Simulation summary

We ran PBEsol on PdIn (P6/mmm) and found that its DOS near EF (about ±0.2 eV) is 0.412 states/eV per atom, its Drude plasma energy ħω_p averaged over directions is 5.574 eV, its Drude plasma frequency for light polarized in the basal plane is 3.420 eV, its intraband plasma frequency ωp (E ∥ c) is 8.355 eV, its direction-averaged ρλ is 13.95 10⁻¹⁶ Ω m² and its in-plane ρ0 × λ (⊥ c) is 29.64 10⁻¹⁶ Ω m². When CdHgZn3Te5 (Imm2) is calculated with PET-OMAD-S (machine-learned potential), the K0 is 45 GPa. We ran PBEsol on Sc3InN4 (Pmmn) and found that its softest optical mode frequency at q = 0 (negative if unstable) is 95.61 cm⁻¹, its average κL at 300 K is 11.27 W/mK and its average lattice thermal conductivity of the isotopically pure crystal at 300 K is 11.27 W/mK. When PdBaAs (P-6m2) is calculated with PET-OMAD-S (machine-learned potential), the K0 is 61 GPa. We ran r2SCAN on Zr2VB4 (Immm) (-2.4% biaxial strain in the (001) plane) and found that its cell parameter a is 3.047 Å, its lattice parameter b is 3.272 Å, its c lattice constant is 15.12 Å, its volumetric mass density is 6.094 g cm⁻³, its average nearest-neighbor distance is 2.026 Å and its shortest B–X distance (X in the first shell) is 1.731 Å. We ran PET-OMAD-S (machine-learned potential) on InAl5P6 (C222) and found that its ΘD (elastic) is 447.9 K. We ran vdW-DF on Mg2Zn2SeTe3 (P-4m2) and found that its c33 is 53.86 GPa, its c44 is 22.59 GPa, its Voigt-Reuss-Hill Poisson ratio ν_VRH is 0.312, its polycrystalline longitudinal sound velocity is 3.866 km s⁻¹, its vt (polycrystal) is 2.021 km s⁻¹ and its ΘD (elastic) is 211.4 K. When YCd2AsO6 (R3) is calculated with PBEsol, the calculated direct gap Eg,dir is 1.889 eV. We ran r2SCAN on Cs4AuCuAs2 (C2/m) (at 6 GPa) (remark: doubtful) and found that its εs is 11.3. When InGaSe2 (Pmn21) is calculated with PBEsol, the directionally averaged hole effective mass (harmonic mean) is 0.419 m0, the G_VRH is 22.82 GPa, the VRH Young's modulus is 56.08 GPa, the Voigt-Reuss-Hill Poisson ratio ν_VRH is 0.229 and the polycrystalline longitudinal sound velocity is 3.285 km s⁻¹. When Al4PAs3 (Pmm2) is calculated with GFN1-xTB (tight binding), the ΘD (elastic) is 352.8 K. We ran PBEsol on TiFeCoSi (F-43m) and found that its formation energy from the elements is -0.74 eV per atom.